formula; space group; system; functional; remark; result
GeSe2 with an amorphous structure; -; one H2 molecule, at the bottleneck of one simulation cell, centered 2.21 Å from the nearest atom of the unperturbed glass, shortest guest–host contact H···Se 2.72 Å; r²SCAN on r²SCAN+rVV10 geometries; "not checked against measurements; a learned potential made the glass"; "Ea for permeation (highest transition state on the easiest route through the glass vs. the free gas) 0.42 eV; overall diffusion barrier along the optimal minimum-energy path (MEP) through the glass, referenced to the lowest-energy site 0.44 eV"
α-quartz GeO2; P3121; F on O's site next to F on O's site, charge +1, spin 1/2, about C1 symmetry, nucleus: Ge with 3 O at 1.73 to 2.08 Å, part of the defect and with the most spin; HSE06; this charge is never the stable one; "germanium-73 quadrupole coupling constant (QCC) -85.9 MHz; η_EFG 0.10; spin density integrated over the atom's Voronoi cell 0.520 electrons; site-projected net spin of s character (PAW sphere) 0.276 electrons; site-projected net spin of p character (PAW sphere) 0.151 electrons; atomic d spin population ρd (PAW sphere) 0.003 electrons"
loss of one Cl atom from adsorbed MoOCl4 to the Mo(110) surface, leaving MoOCl3* and Cl*, at an aluminum precoverage of 14.3 atoms per nm²; -; A = 1.12 nm²; rev-vdW-DF2; this method missed its lab check on clean surfaces' barriers; apparent activation barrier, referenced to the gas-phase reactant -3.99 eV
SiCl3F* dissociation to SiCl3* + F* over Si-terminated HfSi(210) (lattice constants b < c < a); -; -; harmonic transition-state theory on RPBE//rev-vdW-DF2; "the path may rise further; only an estimate, as no saddle converged; further bonds break past the saddle; the reactant is unbound in this method, so this means little"; "log10(k1/s⁻¹), forward step, T = 200 °C 11.5; log10(k1/s⁻¹), forward step, T = 300 °C 11.6; log10(k1/s⁻¹), forward step, T = 400 °C 11.7"
bare InN(11-20); -; "reaction GaCl3(g) → GaCl2* + Cl* (dissociative adsorption; GaCl2 goes to the In atom and Cl to the N atom) at two bonded surface atoms (bare In and bare N), surface supercell of 1.40 nm²"; HSE06-D3(BJ)//r²SCAN+rVV10; not checked against measurements; reactant adsorption energy (negative if bound) -3.80 eV
Pd2Si; P-62m; Sb on Pd's site, the lowest of the inequivalent sites; r2SCAN; not checked against measurements; dissolution energy of Sb with elemental bulk Sb and Pd as reference states 1.96 eV
uncoated RuAl(110) substrate; -; ordered monolayer of the phosphonic acid C7H9O3P (R-PO(OH)2 → RPO3H* + ½ H2, R = benzyl), molecular coverage 3.99 nm⁻², 2 per periodic cell; r²SCAN+rVV10 on rev-vdW-DF2 geometries; "not checked against measurements; r2SCAN+rVV10's magnetism here may be an artefact"; "monolayer formation energy per molecule from the uncoated substrate and the vapor (negative values favorable) -2.41 eV; substrate workfunction (WF) before SAM deposition 4.81 eV"
diffusion of the pair of substitutional W and a vacancy on Ni sites along the Σ5 (310)[001] symmetric tilt grain boundary in CsCl-type NiAl; -; -; RPBE; "not checked against measurements; a lower path may exist"; migration activation energy Ea,m parallel to [001] 2.16 eV
alpha-aluminum oxide; R-3c; substitutional zinc impurity at the aluminum site complexed with a substitutional germanium impurity at the aluminum site (ZnAl–GeAl), charge +1, spin 1/2, about C1 symmetry, nucleus: Zn with 6 O at 1.92 to 2.18 Å, part of the defect, 2.08 Å from the atom with the most spin; r²SCAN on HSE06 geometries; the isotropic part lacks core polarization; "⁶⁷Zn Fermi contact parameter a -50.1 MHz; ⁶⁷Zn dipolar hyperfine coupling T (A∥ = a_iso + 2T) -18.5 MHz"
wurtzite AlN; P63mc; Si on Al's site next to a vacancy of N, charge +1, Cs symmetry, atom: the defect's Si, with 3 N as neighbours; r2SCAN; -; "highest single-atom vibrational wavenumber with all other atoms frozen 468 cm⁻¹; single-atom vibrational frequency along the axis of intermediate stiffness with all other atoms frozen 465 cm⁻¹; Einstein-oscillator wavenumber ν̃_E for one atom vibrating along its axis of smallest force constant in an otherwise rigid lattice 401 cm⁻¹"
amorphous In-Ga-Zn-O (In:Ga:Zn = 2:1:2); -; O atom (bonded to 1 Ga and 2 Zn at 1.86 to 1.94 Å), quenched structure 5, no defects; HSE06 on r²SCAN geometries; "such values missed their lab check; a learned potential made the glass"; ¹⁷O C_Q 4.23 MHz
(101)-oriented alpha-cristobalite SiO2 with 4.9 Q3 Si-OH surface sites per nm²; -; "band of the Si-O stretch of O bonded to Si and Zr (mixed with the Zr-O stretch of O bonded to Si and Zr; one mode per cell) at the reacting site after the step Zr-O-H* + HfCl4 → Zr-O-HfCl3* + HCl (earlier: ZrCl4 binds at O-H and loses Cl as HCl, then H2O replaces the grafted group's Cl with OH, releasing HCl (three times)), simulation cell of 1.6 nm²"; r²SCAN+rVV10; the product may have lower forms; "mean bond length ⟨r⟩ of the stretching bonds 1.620 Å; Cartesian force constant of the bonded pair projected onto the bond axis 24.1 eV/Å²; proportion of the band due to the named motion 62 %"